Formula & Space group & Case & Theory & Lattice constant a [Å] & c lattice constant [Å] & Density [g cm⁻³] & Mean nearest-neighbour distance [Å] & Shortest Se–neighbor distance in the first coordination shell [Å] & Longest Se–X distance (X = first-shell neighbor) [Å] \\
\hline
Cs2SeI4 & I4/mmm & +2.4% biaxial strain in the (001) plane & r2SCAN & 8.660 & 10.14 & 3.722 & 3.164 & 2.837 & 2.837 \\